DFT results

formula & symmetry & case & theory & remark & result \\
\hline
amorphous Ta2O5 with 4.7 OH per nm² & - & reaction [C6H6N]* + Ru(tmm)(CO)3 → [C6H6N]Ru(tmm)(CO)2* + CO (Ru(tmm)(CO)3 = tricarbonyl(trimethylenemethane)ruthenium) at a full inhibitor layer of aniline (bound by aniline + OH* → C6H6N* + H2O; 3.9 per nm²), 1.27 nm² cell, gas at 10 Pa & transition-state theory on rev-vdW-DF2//r2SCAN+rVV10 & not checked against measurements; one patch of a glass that a learned potential made; the slab has a lower form; with estimated vibrations & Arrhenius activation energy of the surface reaction starting from the adsorbed state at 250 °C 2.57 eV; log10 of the first-order rate constant for reaction of the adsorbed species, in s⁻¹, at 250 °C -12.0; log10 of the rate constant of the reverse reaction in s⁻¹ at 250 °C 12.2; base-10 logarithm of the reactive sticking coefficient, 250 °C -26.2 \\
diamond cubic silicon & Fd-3m, no. 227 & complex of substitutional S and substitutional Sn, overall spin moment 0 μB when the defect charge is +2, 1 μB when it is +1 & HISS & such values missed their lab check & photon energy of vertical emission on electron capture at charge +2, if radiative 0.51 eV; vertical photoionization energy for electron emission from charge state +1 0.58 eV; vertical emission energy for radiative hole capture at charge state +1 0.84 eV; vertical photoionisation energy for hole release from charge state +2 0.90 eV \\
aqueous conversion of [Hf(C4H3O6)(OH)(H2O)3] (capped octahedral, singlet, ligand bound by 1 alcohol O and 2 carboxyl O, protonated at alcohol O) to [Hf(C4H4O6)(OH)2(H2O)2] (pentagonal bipyramidal, singlet, ligand bound by 1 alcohol OH and 2 carboxyl O, protonated at alcohol O and coordinated alcohol O) & - & balanced by liquid water; ligand, in any protonation state: L-tartrate & PBE0-D3(BJ)/SMD//B3LYP-D4 with no outer waters & not checked against measurements & standard Gibbs energy difference (products − reactants) at 25 °C 4.4 kJ mol⁻¹ \\
rhombohedral silver antimony telluride & - & r2SCAN lattice parameters and atomic positions & r2SCAN & without dispersion, so weakly bound layers or chains may lie too far apart; the lattice has imaginary phonons at 295 K in one or more functionals & mean Fermi velocity v$_{F}$ 5.49 ×10⁵ m/s \\
amorphous silicon oxycarbide with 9% C and no H (modelled as Si42C10O64) & - & reaction Si-C + NH3 → Si-NH2 + H-C of one molecule with one Si-C bond, at one 1.89 Å bond picked as typical, with the attacked Si bonded to 2 O and 2 C, and the leaving C to 4 Si at angles of 84°, 103° and 112° to the bond & r2SCAN+rVV10 & the glass is a bond-switching model; other bonds change too & ZPE correction to the energy of the reactant complex (relative to the isolated molecule and pristine glass) 0.18 eV; zero-point contribution to the energy of reaction (referenced to the isolated molecule and pristine glass) 0.17 eV \\
the reaction BBB* → B2* + B* on Si-terminated TaSi2(10-12) & - & - & r2SCAN+rVV10//rev-vdW-DF2 & the same calculation in rev-vdW-DF2 missed its lab check; the surface itself rearranges; the saddle has no imaginary mode on a rigid slab & forward activation barrier from the adsorbed reactant 0.47 eV \\
hydroxylated α-Al2O3(0001), with 15.3 bridging OH per nm² & - & band of the antisymmetric C-H stretch of CH3 bonded to Si (4 modes per cell) at the reacting site after the step O-H* + SiMe2(NMe2)2 → O-SiMe2(NMe2)* + HNMe2, 1.4 nm² cell & r2SCAN+rVV10 & such values missed their lab check in r2SCAN+rVV10; the product may have lower forms & intensity-weighted ⟨ν̃_harm⟩ 3088 1/cm; Morse-estimated fundamental ν$_{01}$ 2959 1/cm; harmonic frequency with H replaced by D 2282 1/cm \\
wurtzite AlN with 8.33% Zn and 8.33% Zr on the cation sublattice & - & cell and ions relaxed to zero stress, single Al$_{40}$Zn$_{4}$Zr$_{4}$N$_{48}$ SQS cell & r2SCAN+rVV10 & - & mean Born effective charge of Al, ⊥ c 2.58 e; average Born effective charge of Al, ∥ c 2.74 e; mean Born effective charge of Zn, ⊥ c 1.80 e; average Born effective charge of Zn, ∥ c 1.99 e; mean Born effective charge of Zr, ⊥ c 3.81 e; average Born effective charge of Zr, ∥ c 4.40 e \\
SrSnO$_{3}$ with the perovskite structure & - & orthorhombic Pnma film, (110) epitaxy, isotropic in-plane strain +2% & HSE06 on r2SCAN+rVV10 geometries & not checked against measurements & calculated band-gap energy 3.36 eV \\
monoclinic HfO2 & P21/c & interstitial N & HSE06 & - & nearest-neighbour N–O distance, charge state +3 1.24 angstrom; nearest-neighbour N–O distance, charge state +2 1.35 angstrom; nearest-neighbour N–O distance, charge state +1 1.44 angstrom; nearest-neighbour N–O distance, charge state 0 1.39 angstrom; nearest-neighbour N–O distance, charge state -1 1.50 angstrom \\
rock-salt tantalum monocarbide & Fm-3m, no. 225 & vacancy on the Ta sublattice & r2SCAN & not checked against measurements & one third of the trace of the isotropic elastic dipole tensor, Tr(P)/3 (positive if the defect expands the lattice) -5.2 eV \\
W(110)/a-SiO$_{2}$/W(110) stack with 1.8 extra O atoms per nm² & - & O atom (bonded to 2 Si at 1.62 to 1.63 Å with an angle of 133°; 3.2 Å into the amorphous SiO2 from the electrode's outer plane) in a stack & r2SCAN ΔSCF & atoms' shifts narrowly missed their lab check; one small model of the interface; the stack has a lower, rebuilt form; the shift's zero is unsure by a few tenths of an eV & O 1s XPS chemical shift referenced to the average binding energy of amorphous SiO$_{2}$ sites 3 to 5.5 Å from the metal -0.29 eV \\
acid-promoted hydrolysis of the Si–C linkage in Si(OH)$_{3}$–CH$_{2}$SiH$_{3}$ (model compound for SiC or SiCO) with aqueous H$_{3}$O⁺ & - & microsolvated by 3 additional H2O, c(etchant) = 1 mol/L, dissociative path & r2SCAN-D4/SMD//B3LYP-D4 & this method missed its lab check; in ωB97M-V/SMD it lies below a neighboring minimum, so is no barrier from that side; probably too high, as the hydronium must stay beside the bond & ΔG‡ for H transfer via TS3 measured from the separated reactants at 25 °C 111.8 kJ mol⁻¹ \\
β-Si$_{3}$N$_{4}$(0001) with 6.0 × 10¹⁴ cm⁻² OH and 6.0 × 10¹⁴ cm⁻² NH & - & reaction O-H* + MoO2Cl2 → O-MoO2Cl* + HCl at a full inhibitor layer of (dimethylamino)trimethylsilane (bound by SiMe3(NMe2) + H* → SiC3H9* + C2H7N; 2.0 per nm²), less one molecule per cell,, 1.50 nm² surface unit cell, gas-phase pressure of 10 Pa & transition-state theory on rev-vdW-DF2//r2SCAN+rVV10 & not checked against measurements; the slab has a lower form; with estimated vibrations & log10 of the site-normalised net rate (s⁻¹) at 250 °C, parallel reactions not considered -1.0; log10 of the site-normalised net rate (s⁻¹) at 400 °C, parallel reactions not considered -0.8; log10 of the site-normalised net rate (s⁻¹) at 550 °C, parallel reactions not considered -0.6 \\
aqueous-phase scission of the silicon–oxygen bond in Si(OSiH$_{3}$)$_{2}$F-OSiH$_{3}$ (a molecular model for SiO$_{2}$) by H$_{3}$PO$_{4}$ & - & 3 extra explicit H2O, [etchant] = 1 M, associative pathway & LC-ωPBE-D3(BJ)/SMD//B3LYP-D4 & this method missed its lab check & activation free energy at 25 °C (largest rise from the reactants or any earlier minimum) 56.7 kJ mol⁻¹; log10(k$_{Eyring}$/s⁻¹) per bond at 25 °C with 1 mol/L etchant 2.9 \\
adsorbate-free Al(111) & - & band of the antisymmetric Hf-Cl stretch of Cl bonded to Hf (2 modes per cell) at the reacting site after the step HfCl4 → HfCl3* + Cl*, computational cell 1.1 nm² in area & rev-vdW-DF2 & not checked against measurements; the product may have lower forms & surface-normal component of the infrared intensity per cell 0.9 km/mol \\
amorphous 5:1:3 indium-gallium-zinc oxide & - & In atom (bonded to 6 O at 2.10 to 2.34 Å), undefected host, quenched structure no. 4 & r2SCAN with semicore states & such values missed their lab check, which had only other elements; a learned potential made the glass & C_Q(¹¹⁵In) -165 MHz \\
gas-phase oxidative addition MoCp2 + SiH2Cl2 → MoH(SiHCl2)Cp2 & - & - & transition-state theory with Eckart tunneling on ωB97M-V//ωB97X-D3(BJ) & this method missed its lab check on rates; needs a change of spin, so may be far slower; may be far slower at low pressure & log10 of the high-pressure-limit rate constant (cm³ molecule⁻¹ s⁻¹) for the triplet pathway at 100 °C -17.4; log10 of the high-pressure-limit rate constant (cm³ molecule⁻¹ s⁻¹) for the triplet pathway at 200 °C -17.0; log10 of the high-pressure-limit rate constant (cm³ molecule⁻¹ s⁻¹) for the triplet pathway at 300 °C -16.6; log10 of the high-pressure-limit rate constant (cm³ molecule⁻¹ s⁻¹) for the triplet pathway at 400 °C -16.3 \\
clean ruthenium (0001) surface & - & bis(ethylcyclopentadienyl)ruthenium adsorbed on a full inhibitor layer of ethanol (bound by EtOH → C2H5O* + ½ H2; 5.7 per nm²), less one molecule per cell,, 1.57 nm² surface unit cell, gas-phase pressure of 10 Pa & transition-state theory on optB88-vdW//r2SCAN+rVV10 & not checked against measurements; with estimated vibrations & log10(equilibrium coverage) of the molecularly adsorbed species at 250 °C, as a fraction of sites and with reactions neglected -6.8 \\
gas-phase reaction VO(OtBu)3 → VO(OtBu)2 + OtBu & - & - & ωB97M(2)//PBE0-D3(BJ) & not checked against measurements & bond dissociation enthalpy (BDE) at 298 K 395.6 kJ mol⁻¹ \\
tetragonal Nb$_{5}$Te$_{4}$ & I4/m, no. 87 & r2SCAN lattice parameters and atomic positions & PBEsol + Boltzmann transport with a constant relaxation time & the same calculation in r2SCAN missed its lab check on Hall coefficients for a constant mean free path; the mean Hall coefficient's sign depends on the scattering that is assumed & ordinary low-field Hall coefficient R$_{H}$ for B ∥ a at 295 K (negative for electrons) -2.99 ×10⁻¹⁰ m³/C; 295 K low-field ordinary Hall coefficient (B along c, electrons negative, holes positive) -4.09 ×10⁻¹⁰ m³/C; orientation-averaged normal Hall coefficient at 295 K (low field, negative for n-type conduction) -3.36 ×10⁻¹⁰ m³/C \\
wurtzite GaN & P63mc & As on N's site next to P on N's site, charge 0, atom: P with 4 Ga at 2.19 to 2.21 Å, part of the defect & PBEsol ΔSCF on r2SCAN geometries & such values missed their lab check, which had only other elements & P 2p XPS chemical shift vs. P on the Ga site (q = +2) -5.73 eV \\
substitutional La_Zr defect in an o-Hf$_{0.5}$Zr$_{0.5}$O$_{2}$ stack with TiN(111) contacts on both sides and 5.6×10¹⁴ cm⁻² of additional O & - & sheet concentration 6.3×10¹³/cm², in orthorhombic Hf$_{0.5}$Zr$_{0.5}$O$_{2}$ at a position bonded to 7 oxygen atoms, 5.2 Å off the electrode's outermost atomic layer at interface 1 & r2SCAN & one site in one model; not checked against measurements & ΔE$_{f}$ at the electrode Fermi energy (reference states: dhcp-La, hcp-Zr) -0.56 eV \\
tetragonal niobium tetratelluride & P4/mcc, no. 124 & r2SCAN lattice parameters and atomic positions & HSE06 & without dispersion, so weakly bound layers or chains may lie too far apart & ρ₀λ product along a (constant mean free path approximation) 78.6 ×10⁻¹⁶ Ω m²; resistivity–mean free path product for transport along c, constant-λ approximation 22.3 ×10⁻¹⁶ Ω m²; ρλ product (constant mean free path, from the direction-averaged conductivity) 42.7 ×10⁻¹⁶ Ω m² \\
ZrN & Fm-3m & free-standing 0.44 nm diameter [111] nanowire, 10 atoms per repeat, as Zr5N5, 300 K, current along the wire & RPBE on rescaled r2SCAN geometries & not checked against measurements & conductance in the ballistic limit (Fermi energy shifted by -0.2 eV) 0.329 G₀; conductance in the ballistic limit (Fermi energy shifted by -0.1 eV) 0.0449 G₀; conductance in the ballistic limit (Fermi energy shifted by +0.1 eV) 0.0294 G₀; conductance in the ballistic limit (Fermi energy shifted by +0.2 eV) 0.359 G₀ \\
wurtzite-structure (B4) CoO(0001) with 5.7 bridging OH per nm², standing in for the native oxide of cobalt & - & reaction O-H* + HfCl4 → O-HfCl3* + HCl at a full inhibitor layer of aniline (bound by aniline + OH* → C6H6N* + H2O; 3.6 per nm²), less one molecule per cell,, 1.40 nm² of surface per supercell & rev-vdW-DF2//r2SCAN+rVV10 & not checked against measurements; from a constrained structure, not a true saddle; the true top may be higher; this method nearly closes the oxide's gap & transition-state level, with the zero of energy at the separated reactants -1.57 eV; activation barrier from the adsorbed state 0.80 eV; ΔE$_{TS}$, inhibited minus uninhibited surface, each at its best site 0.49 eV \\
intermediate (INT) along the aqueous-phase pathway for Ge–Si bond breaking by the NH$_{2}$O⁻ anion in the GeH$_{2}$(SiH$_{3}$)-SiH$_{3}$ cluster model of SiGe & - & 3 further explicit waters, etchant at 1 mol/L, direct path with no adduct; at this point: with the bond broken and a new group on the center & B3LYP-D4/C-PCM & - & Ge(central)–Si(leaving) bond length 3.807 angstrom; new Ge–O bond length 1.866 angstrom; angle θ between the newly formed bond and the bond to the leaving group (LG) 164 degrees \\
bare Co(0001) & - & ordered monolayer of the thiol C4H10S (R-SH → RS* + ½ H2, R = butyl), 4.76 molecules per nm², 1 per cell & r2SCAN+rVV10 on rev-vdW-DF2 geometries & this kind of calculation missed its lab check; such changes were mostly too negative & ΔWF upon coating -1.97 eV \\
amorphous 5:1:6 indium-gallium-zinc oxide & - & In atom (bonded to 5 O and 1 H; to 6 O without the defect; 1.83 Å from the defect) at an O vacancy holding one H (charge -1; as H on metal; the missing O was bonded to 1 In, 1 Ga and 2 Zn; nearest metals Zn at 1.9 Å, Ga at 1.9 Å, In at 2.2 Å, Zn at 2.3 Å and Zn at 3.4 Å) & r2SCAN & such values missed their lab check, which had only other elements; a learned potential made the glass; it may ionize in a larger cell; metals trap two of the electrons, and in HSE06 such forms are almost never as stable as charge +1; the sign means little, as η is near 1 & C_Q(¹¹⁵In) -137 MHz; quadrupolar asymmetry 0.92 \\
amorphous SiO2 with 4.1 OH per nm² & - & band of the N-C stretch of CH3 bonded to N (mixed with the C-C stretch of CH3 bonded to C; the 3rd highest in wavenumber of 3 such; 2 modes per cell) at the reacting site after the step O-H* + Hf(NEtMe)4 → O-Hf(NEtMe)3* + HNEtMe, 1.5 nm² cell & rev-vdW-DF2 & such values missed their lab check in r2SCAN+rVV10; one small patch, and a learned potential made the glass; the product may have lower forms & intensity-weighted ⟨ν̃_harm⟩ 986 1/cm \\
Pca21-phase HfO$_{2}$ with yttrium on 6.25% of its cation sites, 1.56% of its O sites vacant to compensate and a further 1.56% vacant without compensation & - & fully relaxed (zero stress), one Hf$_{30}$Y$_{2}$O$_{62}$ SQS realization, single ferroelectric domain, Voigt axes 1 ∥ long lattice vector and 3 ∥ P counted from fluorite & r2SCAN & not checked against measurements & piezoelectric tensor element e33 -1.27 C/m²; piezoelectric tensor element e31 -1.46 C/m²; piezoelectric tensor element e32 -1.30 C/m²; piezoelectric tensor element e15 -0.22 C/m²; piezoelectric tensor element e24 0.63 C/m² \\
amorphous Ga-Zn-O with Ga:Zn = 2:1 & - & Ga atom (bonded to 4 O; 2.98 Å from the defect) at interstitial H (charge +1; as a hydroxyl; nearest metals Ga at 2.4 Å, Zn at 2.5 Å, Ga at 2.7 Å, Ga at 2.8 Å and Zn at 2.8 Å) & LAK on r2SCAN geometries & such values missed their lab check; a learned potential made the glass & ⁷¹Ga NMR quadrupolar coupling parameter C_Q 12.9 MHz \\